| crystal | space group | system | method | cubic forces at classical thermal displacements percent of harmonic | four phonon percent of heat carrying phonons scattering | tunnelling percent of conductivity |
|---|---|---|---|---|---|---|
| A15 Mo3Sn | - | temp. 300 K | r²SCAN | 11 | 3 | 2 |
| Sr2YTaO6 | P21/c | at 600 K | r²SCAN | 21 | 18 | 36 |